Computed values

ordered Hg₀.₅Cd₀.₅Se (#115) (at T = 300 K) was studied in r2SCAN+rVV10, where its median free path (heat carriers) equals 4.8 nm, its median speed (heat carriers) equals 1.3 km/s and its median lifetime (heat carriers) equals 3.2 ps. Within r2SCAN, cubic SiP₂ is found to have a plasma energy of 2.8 eV, a root mean square Fermi speed of 0.62 ×10⁶ m/s, a coupling weighted logarithmic mean phonon energy of 32 meV, a coupling weighted root mean square phonon energy of 37 meV, a lambda times mean square phonon energy of 230 meV² and a phonon energy below which half of lambda lies of 34 meV.